Calculated properties

| Formula | Space group | System | Method | Result |
|---|---|---|---|---|
| Al2O3 | - | (100) film, about 12 Å thick | GGA-PBEsol | VBM depth below vacuum 6.96 eV |
| Nb2C (niobium hemicarbide) | P-3m1 | (10-10) face, film thickness 21.7 Å | GGA-PBE | surface energy 3.04 J/m^2 |
| CdZnS2 | P3m1 | (11-20) surface, 9.8 Å film | GGA-PBEsol | calculated direct band gap 1.952 eV |
| HfMnO3 | R3c | - | B3LYP | calculated widest gap in the density of states around EF 4.594 eV; calculated HOMO-LUMO energy gap ΔEHL 4.594 eV; maximum local spin moment 4.026 μB |